Simulation summary

LaZnGa3 in I4mm / PBEsol / unit-cell edge length a 4.321 angstrom / c-axis lattice parameter 10.35 angstrom / crystallographic density D_x 7.106 g/cm³ / average nearest-neighbour interatomic distance 2.632 angstrom
tetragonal V4Al3 intermetallic in I4/mmm / PBEsol / compression modulus 150 GPa